Simulation summary

Calculations on the band of the bend of OH bonded to Hf and Si (one mode per cell) at the reacting site before the step O-HfCl3* + HCOOH → O-HfCl2(O2CH)* + HCl (earlier: HfCl4 binds at O-H and loses Cl as HCl) on (101)-oriented alpha-cristobalite SiO2 with 4.9 Q3 Si-OH surface sites per nm² (cell area 1.6 nm²) with r2SCAN+rVV10 (remark: not checked against measurements) yield an IR intensity per cell with the field normal to the surface of 140 km/mol.

With hybrid DFT (HSE06), we obtain for Sr on Hf's site next to interstitial H in monoclinic HfO2 in P21/c (charge 0, spin 1/2, about C1 symmetry, nucleus: Hf with 7 O at 2.03 to 2.28 Å, 3.91 Å from the atom with the most spin) (remark: this charge is never the stable one) an atomic spin population (Voronoi partitioning) of 0.006 electrons, a l = 1 component of the spin population in the atom's PAW sphere of 0.002 electrons and a d-orbital spin population in the atom's PAW sphere of 0.004 electrons.